Calculated properties

magnesium-doped GaP with a dopant concentration of 10^15.6 cm⁻³, annealed at 475 °C after growth at 800 °C, an anion share of 0.5 and a hydrogen partial pressure of 10^−1 bar was studied in HSE (33% exact exchange) defect energies in mass action (remark: an upper limit), where its log₁₀(compensating charge density/cm⁻³) equals 12.

Within HSE06 defect energies with mass action, WS2, doped with 10^20 cm⁻³ Nb, grown at 1100 °C with anion share 0.9 (remark: an upper limit) is found to have a log₁₀(compensating charge density/cm⁻³) of 12.

Within VASP (PBEsol), a diamond (C) crystal grown at a temperature of 1700 °C with 10^19.05 beryllium atoms per cubic centimeter (remark: an upper limit) is found to have a log₁₀(compensating charge density/cm⁻³) of 12.

gallium-doped silicon grown at 800 °C with a dopant concentration of 10^19.5 cm⁻³ was studied in our DFT code (r²SCAN) (remark: an upper limit), where its log₁₀(compensating charge density/cm⁻³) equals 12.

GaAs, doped with 10^15.4 cm⁻³ Zn, grown at 600 °C with anion share 0.5 and 10^−1 bar of hydrogen, annealed at 450 °C was studied in VASP (PBEsol) (remark: an upper limit), where its log₁₀(compensating charge density/cm⁻³) equals 12.

CuBr, doped with 10^15 cm⁻³ Li, grown at 150 °C with anion share 1 was studied in HSE (33% exact exchange) defect energies with mass action (remark: an upper limit), where its log₁₀(compensating charge density/cm⁻³) equals 12.

SnS grown at 400 °C (anion share 1) with Na at a doping level of 10^19.1 cm⁻³ was studied in our DFT code (r²SCAN) (remark: an upper limit), where its log₁₀(compensating charge density/cm⁻³) equals 12.

thallium-doped SnS with a dopant concentration of 10^18.5 cm⁻³, annealed at 250 °C after growth at 300 °C, an anion share of 1 and a hydrogen partial pressure of 10^−2 bar was studied in our DFT code (r²SCAN) (remark: hydrogen from H2 or its compound with the anion, whichever gives it the lower chemical potential; an upper limit), where its log₁₀(compensating charge density/cm⁻³) equals 12.

BAs, doped with 10^19.75 cm⁻³ Be, grown at 900 °C with anion share 1 and 10^0 bar of hydrogen was studied in our DFT code (r²SCAN) (remark: an upper limit), where its log₁₀(compensating charge density/cm⁻³) equals 12.

boron-doped silicon grown at 775 °C with a dopant concentration of 10^20.02 cm⁻³ was studied in VASP (PBEsol) (remark: an upper limit), where its log₁₀(compensating charge density/cm⁻³) equals 12.

Mg-doped CuGaO2 (10^19.7 cm⁻³) grown at 650 °C with an anion share of 0.55 and a Cu share of 1 was studied in HSE06 defect energies in mass-action equilibrium (remark: an upper limit), where its log₁₀(compensating charge density/cm⁻³) equals 12.

Within VASP (PBEsol with hybrid band edges), MoTe2 grown at 650 °C (anion share 0.3) with Nb at a doping level of 10^19.5 cm⁻³ (remark: an upper limit) is found to have a log₁₀(compensating charge density/cm⁻³) of 12.

Within our DFT code (r²SCAN), ZnTe, doped with 10^16.65 cm⁻³ P, grown at 800 °C with anion share 0.2 (remark: an upper limit) is found to have a log₁₀(compensating charge density/cm⁻³) of 12.

10^18 cm⁻³ Al-doped 4H-SiC from growth at 1600 °C and anion share 1 was studied in HSE06 defect energies with PBEsol corrections in mass action (remark: an upper limit), where its log₁₀(compensating charge density/cm⁻³) equals 12.

Within VASP (PBEsol with hybrid band edges), SnSe, doped with 10^18.5 cm⁻³ K and 10^19.4 cm⁻³ Pb, grown at 300 °C with anion share 1 (remark: an upper limit) is found to have a log₁₀(compensating charge density/cm⁻³) of 12.

Within HSE (25% exact exchange in Si, 33% in Ge) defect energies with mass action, Ge, doped with 10^20.22 cm⁻³ Ga, grown at 800 °C (remark: an upper limit) is found to have a log₁₀(compensating charge density/cm⁻³) of 12.